Computed values

Compound, Symmetry, Method, Remark, ΔH_mix from the I4/mmm end members In and Ge [meV atom⁻¹]
In3Ge, I4/mmm, DFT (PBEsol), doubtful: the cell and its end members may not have kept one structure, 21.92